| crystal | space group | case | method | remark | result |
|---|---|---|---|---|---|
| h-BN-like bulk AlN (layers kept flat) with 50 cat.% Sc overall and alternating Sc-containing and Sc-free basal planes | - | stress-free, Al24Sc24N48 cell | r²SCAN | the same calculation in HSE06 missed its lab check | calculated E_gap (counting any defect levels) 2.23 eV |
| Mg at the Al/TiN coincidence phase boundary with (111) planes facing each other and Ti-terminated TiN | - | substituting for Al 3.6 Å from the interface plane, one solute atom per 0.90 nm², matched at 13:12 surface cells, rotated by 16.1°, TiN strained by -1.7% and -1.7% | r²SCAN | not checked against measurements; an idealized interface, with no sites tried inside the TiN | E_seg relative to a substitutional site in bulk Al (negative if bound) 0.10 eV |
| In-Ga-Zn oxide (amorphous, 3:1:1 metal atomic ratio) | - | O atom (bonded to 2 In and 2 Zn; 2.59 Å from the defect) at an O vacancy holding one H (charge +1; as H on metal; the missing O was bonded to 2 In and 1 Zn; nearest metals In at 1.8 Å, Zn at 1.9 Å, In at 2.1 Å, In at 3.3 Å and Zn at 3.4 Å) | LAK on r2SCAN geometries | such values missed their lab check; a learned potential made the glass; includes a lasting rearrangement of the glass; the sign means little, as η is near 1 | ¹⁷O NMR quadrupolar coupling parameter C_Q -2.23 MHz |
| substitutional chlorine impurity (Cl_O) in amorphous In-Ga-Zn-O of composition In:Ga:Zn = 2:2:1 | - | mean over sites, Fermi level at the conduction band minimum, against ½Cl2 and ½O2 | r²SCAN | a learned potential made the glass; not checked against measurements | E_form, charge state +1 1.71 eV |
| gas-phase ion-pair dissociation e⁻ + AuCl(PF3) → Au(PF3)⁺ + Cl⁻ + e⁻ | - | - | r2SCAN-D4//ωB97X-D3(BJ) | not checked against measurements | thermodynamic threshold (T = 0 K) 8.36 eV |
| Si0.5Ge0.5(100)-(2×1):H (1 H per dimer atom) | - | tricarbonyl(trimethylenemethane)ruthenium adsorbed, 1.22 nm² cell, gas at 10 Pa | transition-state theory on rev-vdW-DF2//r2SCAN+rVV10 | not checked against measurements; one random arrangement of the alloy | log10 θeq of the intact molecule at 250 °C, neglecting reactions -10.0 |
| EI fragmentation RhBr(CO) + e⁻ → [CO]⁺ + RhBr + 2e⁻ (gas phase) | - | - | r2SCAN-D4//ωB97X-D3(BJ) | not checked against measurements | thermodynamic threshold (T = 0 K) 16.12 eV |
| Ir | Fm-3m | cleavage on the (310) plane, cut between atomic planes 0.61 Å apart | r²SCAN | - | normal traction Tn at rigid opening δ = 1.05 Å 33.8 GPa; normal traction Tn at rigid opening δ = 1.4 Å 26.3 GPa; normal traction Tn at rigid opening δ = 1.9 Å 16.3 GPa; normal traction Tn at rigid opening δ = 2.6 Å 7.01 GPa; normal traction Tn at rigid opening δ = 3.6 Å 1.75 GPa |
| LaCl3 (10-10) surface | - | reaction La(CO)* + CO(g) → La(CO)2* at a top La atom (originally bonded to 8 Cl), 1.96 nm² cell | rev-vdW-DF2//r2SCAN+rVV10 | not checked against measurements; a state may be metastable | reaction energy of the ligand uptake step -0.07 eV |
| gas-phase dissociative electron attachment e⁻ + ZnMe(OEt) → ZnMe⁻ + OEt | - | - | CCSD(T)//ωB97X-D3(BJ) | not checked against measurements; a structure keeps a stray imaginary mode | thermodynamic threshold (T = 0 K) 3.07 eV |
| am-InGaZnO4 | - | Zn atom (bonded to 4 O at 1.86 to 2.00 Å), defect-free, quenched sample 2 | r²SCAN | such values missed their lab check; a learned potential made the glass | ⁶⁷Zn quadrupolar coupling constant C_Q -22.3 MHz; electric field gradient asymmetry parameter 0.35 |
| clean (100) surface of TiN | - | reaction [C6H6N]* + MoOCl4 → Cl* + [C6H6N]MoOCl3 at a full inhibitor layer of aniline (bound by aniline → C6H6N* + ½ H2; 4.5 per nm²), 1.78 nm² cell, gas at 10 Pa | transition-state theory on optB88-vdW//r2SCAN+rVV10 | not checked against measurements; an unconfirmed saddle; its electronic state is in doubt; other bonds change too; the adsorbed precursor is ionized, so this holds only at about one per cell; with estimated vibrations | log10 of the site-normalised net rate (s⁻¹) at 250 °C, parallel reactions not considered 0.9; log10 of the site-normalised net rate (s⁻¹) at 400 °C, parallel reactions not considered 0.4; log10 of the site-normalised net rate (s⁻¹) at 550 °C, parallel reactions not considered 0.0 |
| Pca2_1 HfO2 (001) slab in vacuum (4 cation layers) | - | polar axis c, 1×2 cell, with 1 × (O²⁻ added on the positive face and O²⁻ taken off on the negative face) per 52 Å² cell, faces named by its polarization as cut | r2SCAN+rVV10 | not checked against measurements; the film left that phase as it relaxed, and what it became depends on the search | mean metal–ligand bond distance ⟨d⟩ in metal layer 1 numbered from the positive polar face 2.028 Å; mean metal–ligand bond distance ⟨d⟩ in metal layer 2 numbered from the positive polar face 2.119 Å; mean metal–ligand bond distance ⟨d⟩ in metal layer 3 numbered from the positive polar face 2.119 Å; mean metal–ligand bond distance ⟨d⟩ in metal layer 4 numbered from the positive polar face 2.039 Å |
| amorphous Al2O3 on β-Ga2O3(-201) | - | added F atom (bonded to 2 Al at 1.83 to 1.85 Å with an angle of 131°; 0.9 Å into the amorphous Al2O3 from the interface) at an O vacancy with added F (charge +1; 0.9 Å into the amorphous Al2O3 from the interface) in a stack | HSE06 ΔSCF | atoms' shifts narrowly missed their lab check; one small model of the interface; the glass has partly ordered | core-level F 1s binding energy (from the valence band maximum of β-Ga2O3, calibrated to one measured line) 684.83 eV |
| orthorhombic Al3Ni5 | Cmmm, #65 | off-center N on the Al site, the 2b Al site, with the a axis shorter than b | PBEsol + defect scattering theory | not checked against measurements | direction-averaged residual resistivity per atomic percent in the dilute limit 34.6 μΩ cm per at.% |
| N at the Σ13 (431)[-111] symmetric tilt grain boundary in fcc Cu | - | most stable site, one solute atom per 0.98 nm² | r²SCAN | - | nearest Cu neighbour distance from the N solute 1.96 Å; Bader charge of the nitrogen solute -1.22 e; Voronoi volume VV of solute N 8.1 Å³ |
| abstraction reaction GeCl2 + SiH3 → GeCl + SiH3Cl in the gas phase | - | - | ωB97M-V//ωB97X-D3(BJ) | - | H(products) − H(reactants) at 298 K -56.0 kJ mol⁻¹; Gibbs free energy of reaction at 100 °C and 1 bar -50.1 kJ mol⁻¹; Gibbs free energy of reaction at 200 °C and 1 bar -48.4 kJ mol⁻¹; Gibbs free energy of reaction at 300 °C and 1 bar -46.7 kJ mol⁻¹; Gibbs free energy of reaction at 400 °C and 1 bar -44.9 kJ mol⁻¹ |
| In-Ga-O in the amorphous phase (In:Ga at. ratio 1:5) | - | Ga atom (neighbours O at 1.81, 1.82 and 1.84 Å; nearest metal Ga at 2.74 Å; 2.36 Å from the defect) with the most spin in its sphere at an O vacancy (charge +1; the missing O was bonded to 3 Ga; nearest metals Ga at 1.8 Å, Ga at 2.2 Å, Ga at 2.4 Å, Ga at 3.4 Å and Ga at 3.5 Å) | r²SCAN | not checked against measurements; a learned potential made the glass; this method's Ga and In couplings were 30 to 70% too small in two measured radicals; the isotropic part lacks core polarization; this form is never the stable one in HSE06 | Ga-69 isotropic HFCC 1089 MHz; smallest-magnitude principal value of the ⁶⁹Ga hyperfine tensor 1019 MHz; ⁶⁹Ga hyperfine principal value (intermediate in magnitude) 1023 MHz; ⁶⁹Ga hyperfine coupling Azz (largest-magnitude principal value) 1225 MHz |
| a free-standing (100) film of 6 cation layers cut from β (C2/m) Ga2O3 | - | indexed on a 12.2 × 3.0 × 5.8 Å cell, 2×1 cell, with 2 H2O taken up on each face per 35 Å² cell | r2SCAN+rVV10 | not checked against measurements; sensitive to the arrangement of H | vacuum-level difference ΔE_vac between the two sides (absolute value) 0.41 eV; IP − IP_bare (each from the bulk valence band edge and averaged over both faces) -1.11 eV |
| cubic AlTiCu2 | Fm-3m, #225 | (111) top surface, current in that plane and perpendicular to [10-1], single crystal with fully diffuse surfaces | r2SCAN + a Boltzmann size-effect model | not checked against measurements; its bulk resistivity comes from a calculation that missed its lab check | ρ_film (5 nm, 295 K) 29.3 uOhm cm; ρ_film (10 nm, 295 K) 22.0 uOhm cm; ρ_film (20 nm, 295 K) 18.4 uOhm cm |
| pseudomorphic Co/Al(110) | - | 2 monolayers | r2SCAN+rVV10 | - | workfunction 3.98 eV; nearest-neighbor distance from the first layer to substrate Al 2.42 Å; layer-resolved Hirshfeld spin moment per atom of the top layer, absolute value 1.97 μ_B; d-band centre of the outermost atomic layer, referenced to the Fermi energy -1.71 eV |
| scandium and tantalum co-doped tetragonal-phase Hf0.5Zr0.5O2 (P42/nmc), at 12.5% and 12.5% of cation sites, respectively | - | stress-free, one quasi-random Hf12Zr12Sc4Ta4O64 cell | r2SCAN+rVV10 | not checked against measurements | smallest pseudocubic lattice constant 5.055 Å; intermediate pseudocubic lattice parameter 5.056 Å; largest of the three pseudocubic cell lengths 5.185 Å |
| gas-phase reaction Al(nPr)3 → Al(nPr)2 + nPr | - | - | a collision-limit estimate on PBE0-D3(BJ) | not checked against measurements | upper bound on log10(k∞/s⁻¹) at 200 °C -13.1; upper bound on log10(k∞/s⁻¹) at 300 °C -7.1; upper bound on log10(k∞/s⁻¹) at 400 °C -2.9 |
| In2O3(111) (bixbyite, Ia-3, fluorinated surface, 3.4 F/nm²) | - | reaction In(NMe2)* + 2 F* → In vacancy + InF2(NMe2)(g) at a top In atom (originally bonded to 3 O and 3 F), 1.78 nm² cell | RPBE//r2SCAN+rVV10 | not checked against measurements | desorption energy of the etching product 3.00 eV |
| gas-phase ion-pair formation e⁻ + BBr3(PMe3) → BBr2(PMe3)⁺ + Br⁻ + e⁻ | - | - | ωB97M-V//ωB97X-D3(BJ) | not checked against measurements | thermodynamic threshold (T = 0 K) 6.10 eV |
| In-Ga-Zn oxide (amorphous, 1:2:1 metal atomic ratio) | - | In atom (neighbours O at 2.09, 2.14, 2.14 and 2.14 Å; nearest metal Ga at 3.13 Å; 1.73 Å from the defect) with the most spin in its sphere at an O vacancy holding one H (charge 0; as H on metal; the missing O was bonded to 1 In and 2 Ga; nearest metals In at 1.7 Å, Ga at 1.8 Å, In at 2.7 Å, Ga at 2.8 Å and Ga at 3.3 Å) | HSE06 on r2SCAN geometries | a learned potential made the glass; it may ionize in a larger cell; this form is never the stable one in HSE06 | l = 0 component of the spin population in the atom's PAW augmentation sphere 0.085 electrons; p component of the local spin magnetization in the PAW sphere 0.054 electrons; nd↑ − nd↓ in the atom's PAW sphere 0.010 electrons |
| orthorhombic InLi2 | Cmcm, #63 | r2SCAN structure, axes c < a < b | LAK | - | resistivity–mean free path product for transport along a, constant-λ approximation 15.7 ×10⁻¹⁶ Ω m²; ρ₀λ product along b (constant mean free path approximation) 20.5 ×10⁻¹⁶ Ω m²; resistivity–mean free path product for transport along c, constant-λ approximation 12.0 ×10⁻¹⁶ Ω m²; resistivity scaling figure of merit ρλ (constant-λ approximation, from orientation-averaged σ) 15.3 ×10⁻¹⁶ Ω m² |
| gaseous ZnMe(hmds)⁻ | - | doublet, anion of: (bis(trimethylsilyl)amido)(methyl)zinc | ωB97X-D3(BJ) | the ion is at best metastable | E_ZPE 7.157 eV |
| β-ZrF4(100) with one ZrF4 adunit | - | ligand transfer F* + Hacac → acac* + HF, which hands acac to the added Zr atom (originally bonded to 6 F), 1.54 nm² cell | HSE06-D3(BJ)//r2SCAN+rVV10 | r2SCAN+rVV10 missed its lab check on barriers; a higher saddle may lie on the way; a lower path may exist; a surface atom is also pulled from its site; the barrier may be largely the molecule's release from another site; the saddle may be that of another motion | activation energy Ea, referenced to the adsorbed state 0.46 eV; TS energy relative to separated reactants -1.03 eV; backward barrier from the adsorbed product state 0.31 eV; overall activation energy with desorption included, taken as the largest climb from any state to a later one 0.74 eV |
| B–Mg pair (neutral atoms, isolated) | - | lowest electronic state found, relative to the separate atoms | scalar-relativistic LDA | not checked against measurements | interaction energy at a separation of 0.07 Å 7901.0 eV; interaction energy at a separation of 0.1 Å 4719.5 eV; interaction energy at a separation of 0.125 Å 3317.8 eV; interaction energy at a separation of 0.15 Å 2441.4 eV; interaction energy at a separation of 0.2 Å 1464.1 eV; interaction energy at a separation of 0.25 Å 976.0 eV |
| perovskite-structured CdSnO3 | - | stress-free, space group Pnma, pseudocubic axes a ≤ b ≤ c, single domain at 0 K and fixed strain | LDA | a very soft mode makes the permittivity uncertain along one axis | minimum principal static relative permittivity 15.3; intermediate principal static dielectric constant 15.9; maximum static dielectric eigenvalue ε_max 113 |
| hexagonal tantalum nitride (TaN) | P-6m2, #187 | suspended 0.61 nm diameter [2-1-10]-oriented nanowire, 8 atoms per repeat, as Ta4N4, 300 K, current along the wire | r²SCAN | not checked against measurements; magnetic here, unlike the bulk, perhaps spuriously | ballistic conductance at E − EF = -0.2 eV 1.78 G₀; ballistic conductance at E − EF = -0.1 eV 2.92 G₀; ballistic conductance at E − EF = +0.1 eV 2.97 G₀; ballistic conductance at E − EF = +0.2 eV 2.42 G₀ |